DFT results

Compound & Case & Functional & Remark & Result \\
\hline
the reaction SiF(CH3)2* → Si(CH3)2* + F* on Ru(0001) & - & RPBE//rev-vdW-DF2 & not checked against measurements & reaction energy relative to isolated adsorbed species, without coadsorbate interactions 0.63 eV \\
bare (110) face of molybdenum & reaction MoCl5 → MoCl5* (between the inhibitors) at a full inhibitor layer of 1-octanethiol (bound by OctSH → C8H17S* + ½ H2; 5.9 per nm²), less one molecule per cell,, lateral cell area: 1.54 nm² & r2SCAN+rVV10 & not checked against measurements; the inhibitors move aside, over an unknown barrier; the reference layer relaxed to a lower form & reaction energy from the separated reactants to the adsorbed products -4.29 eV \\